Computed values

| formula | symmetry | case | functional | remark | result |
|---|---|---|---|---|---|
| Mn4B2S6O25 | P-3 | (0001) surface, ending in Mn over 3 O | r2SCAN+U | - | sphere-integrated magnetisation of the outermost manganese atoms 4.01 Bohr magnetons |
| C6H18MnN4Se3Sn | P-1, no. 2 | (001) slab, outermost layer H, subsurface 2 H | r2SCAN+rVV10 | - | sphere-integrated magnetisation of the outermost manganese atoms 4.16 Bohr magnetons |
| dehydrated dioptase (CuO3Si) | - | (10-11) slab, outermost layer Cu, subsurface 2 O | DFT (r2SCAN) | - | sphere-integrated magnetisation of the outermost copper atoms 0.52 Bohr magnetons |
| Nb7Co6 | R-3m | (01-12) surface, ending in NbCo2 over Nb | DFT (r2SCAN) | - | sphere-integrated magnetisation of the outermost cobalt atoms 1.70 Bohr magnetons |
| MnNiPtV | Pmmm, no. 47 | (111) slab, outermost layer MnNiPtV, subsurface MnNiPtV | DFT (r2SCAN) | - | sphere-integrated magnetisation of the outermost manganese atoms 3.82 Bohr magnetons; sphere-integrated magnetisation of the outermost nickel atoms 0.53 Bohr magnetons; sphere-integrated magnetisation of the outermost vanadium atoms 2.11 Bohr magnetons |
| B4CrHo | Pbam, no. 55 | (211) slab, outermost layer B4CrHo, subsurface B4CrHo | DFT (r2SCAN) | 4f moments left out | sphere-integrated magnetisation of the outermost chromium atoms 2.24 Bohr magnetons |
| Fe5Ga | Cmmm, no. 65 | (001) slab, outermost layer half a plane of Fe, subsurface Fe2Ga | DFT (r2SCAN) | - | sphere-integrated magnetisation of the outermost iron atoms 2.95 Bohr magnetons |
| BaNiF4 | Cmc21 | (110) surface, ending in F over Ni | r2SCAN+U | - | sphere-integrated magnetisation of the outermost nickel atoms 1.67 Bohr magnetons |